crystal & system & functional & remark & result \\
\hline
HfO2(001) (monoclinic, clean surface) & ordered monolayer of the thiol C12H23F3S (R-SH → RS* + H*, R = 12,12,12-trifluorododecyl, H* on a surface anion) & BEEF-vdW on rev-vdW-DF2 geometries & this kind of calculation missed its lab check; at one density or more, includes a rearrangement of the surface & packing density with the lower energy per molecule (2.53 vs. 3.79) 2.53 molecules/nm² \\
bare Cu(111) & ordered monolayer of the thiol C6HF5S (R-SH → RS* + ½ H2, R = pentafluorophenyl) & rev-vdW-DF2 & this kind of calculation missed its lab check; without the metal adatoms that real thiolates bind & grafting density giving the lowest per-molecule energy (of 2.6, 3.04 and 3.64) 3.04 molecules/nm² \\
bare W(110) & ordered monolayer of the alcohol C12H26O (R-OH → RO* + ½ H2, R = dodecyl) & BEEF-vdW on rev-vdW-DF2 geometries & this kind of calculation missed its lab check & grafting density giving the lowest per-molecule energy (of 3.54, 4.04 and 4.72) 3.54 molecules/nm² \\
clean α-Al2O3(0001) surface & ordered monolayer of the phosphonic acid C10H6F17O3P (R-PO(OH)2 → RPO3H* + H*, R = 1H,1H,2H,2H-perfluorodecyl, H* on a surface anion) & optB88-vdW on rev-vdW-DF2 geometries & this kind of calculation missed its lab check; at one density or more, protons moved, so the layer isn't quite the equation's product; at one density or more, includes a rearrangement of the surface & grafting density giving the lowest per-molecule energy (of 2.04, 2.56 and 3.41) 2.56 molecules/nm² \\